Crystal & Space group & Case & Functional & E(ε) − E(0) [meV atom⁻¹] & Average in-plane normal stress (+ tensile, − compressive) [GPa] \\
\hline
AgPbBr3 & Pm, monoclinic & ε_biax = +2.4% in the (001) plane & r2SCAN+rVV10 & 2.802 & 0.492 \\